Simulation summary

crystal	expt.	theory	remark	result
In0.125Al0.875As0.4375P0.5625/gallium arsenide heterojunction on GaAs(001)	-	HSE06 + spin-orbit coupling	-	conduction band lineup (GaAs measured from In0.125Al0.875As0.4375P0.5625) 0.046 eV; valence band lineup (In0.125Al0.875As0.4375P0.5625 measured from GaAs) -0.702 eV; theoretical bandgap of In0.125Al0.875As0.4375P0.5625 1.961 eV; theoretical bandgap of GaAs 1.304 eV
potassium niobate/lead hafnate heterojunction on KTaO3(001)	-	a dielectric-dependent hybrid + spin-orbit coupling	this method failed a lab check: barrier for electrons	conduction band lineup (PbHfO3 measured from KNbO3) 0.846 eV
gallium antimonide/indium arsenide heterojunction on AlAs0.1875Sb0.8125(001)	the interface of GaSb with InAs: valence band offset = 0.5 eV (GaSb's edge is the higher); the interface of InAs with GaSb: conduction band offset = 0.88 eV (GaSb's edge is the higher, 300 K)	HSE06 + spin-orbit coupling	-	conduction band lineup (InAs measured from GaSb) -0.911 eV; valence band lineup (GaSb measured from InAs) 0.602 eV; theoretical bandgap of GaSb 0.616 eV; theoretical bandgap of InAs 0.307 eV
Y0.5Bi0.5Sc0.5In0.5O3/potassium niobate heterojunction on Y0.5Bi0.5Sc0.5In0.5O3(001)	-	a dielectric-dependent hybrid + spin-orbit coupling	this method failed a lab check: barrier for electrons	conduction band lineup (KNbO3 measured from Y0.5Bi0.5Sc0.5In0.5O3) -2.005 eV